According to r2SCAN+rVV10, a surface O atom (bonded to Si, and to Ta of the adsorbate; 0.3 Å below the adsorbate-free surface's top heavy atom) beside the adsorbed product of the step O-H* + TaCl5 → O-TaCl4* + HCl on (101) surface of α-cristobalite SiO2 with a single-silanol density of 4.9 nm⁻² (areal coverage of 0.61 per square nanometer) (remark: the product may have lower forms) has an O–Si bond length of 1.64 Å and an O–Ta bond length to the adsorbate of 1.90 Å.